Ag3NbS4 in No. 215 | r2SCAN+rVV10 | net magnetic moment μ: 0.00 Bohr magnetons per atom
TiTaN3 in No. 161 | DFT (r2SCAN) | net magnetic moment μ: 0.00 Bohr magnetons per atom
Rb5Mn6Sb4As2 in No. 139 | DFT (PBE) | net magnetic moment μ: 0.00 Bohr magnetons per atom
CuFeSeS in No. 21 | DFT (r2SCAN) | net magnetic moment μ: 0.00 Bohr magnetons per atom
CuMn2Ti2O6(OH)4 in No. 14 | PBE0 | net magnetic moment μ: 0.00 Bohr magnetons per atom
Hf3N4 in No. 65 | DFT (PBE) | net magnetic moment μ: 0.00 Bohr magnetons per atom
La4ScMg3 in Cmmm | DFT (PBE) | net magnetic moment μ: 0.00 Bohr magnetons per atom
KFe2OF5 in No. 123 | r2SCAN+U | net magnetic moment μ: 0.00 Bohr magnetons per atom
La2Pt2Sb in No. 71 | DFT (r2SCAN) | net magnetic moment μ: 0.00 Bohr magnetons per atom
SbCl4F in No. 82 | r2SCAN+D4 | net magnetic moment μ: 0.00 Bohr magnetons per atom
Rb2FeVO5 in P212121 | DFT (r2SCAN) | net magnetic moment μ: 0.00 Bohr magnetons per atom
HfGeS in P4/nmm | DFT (PBE) | net magnetic moment μ: 0.00 Bohr magnetons per atom
LiOH in No. 26 | r2SCAN+rVV10 | net magnetic moment μ: 0.00 Bohr magnetons per atom
Cs3BiCl6 in P21/c | r2SCAN+rVV10 | net magnetic moment μ: 0.00 Bohr magnetons per atom
KNa2Bi in No. 225 | HSEsol | net magnetic moment μ: 0.00 Bohr magnetons per atom
hexagonal Laves phase HfFe2 | DFT (PBE) | net magnetic moment μ: 1.02 Bohr magnetons per atom; vs experiment: HfFe2 (MgCu2 type, Fd-3m): saturation moment per atom 0.973 μB